Task: estimate the r²SCAN+D3(BJ) result for Ag₄SrP₂ (No. 166).
Answer: volume 19 Å³/atom